DFT results

DFT (PBEsol) gives the (01-13) face of Zr₉O₂N₄ (space group P-3c1, trigonal) a surface energy of 2.19 J/m2.
r²SCAN+rVV10 gives the (101) surface of Hf3Cu2 (space group P42/mnm) a surface energy of 2.00 J/m2.
DFT (r2SCAN) gives the (310) face of Cr₅B₃ (space group I4/mcm, tetragonal) (NM calculation) a surface energy of 3.86 J/m2.
DFT (r2SCAN) gives the (130) face of ThNi₅Si₃ (space group Cmcm, orthorhombic) (NM calculation) a surface energy of 1.91 J/m2.
DFT (r2SCAN) predicts that the (11-2) face of Ti₄Ta₂Nb₅ (space group P-1, triclinic) has a surface energy of 2.14 J/m2.
DFT (r2SCAN) gives the (110) surface of Sr2MgWO6 (space group Fm-3m) a surface energy of 1.30 J/m2.
DFT (r2SCAN) gives the (010) face of Ta₁₁MoSi₂₄ (space group C2, monoclinic) a surface energy of 2.41 J/m2.
DFT (r2SCAN) predicts that the (0001) surface of K5CuSb2 (space group R-3m) (remark: may be polar) has a surface energy of 0.34 J/m2.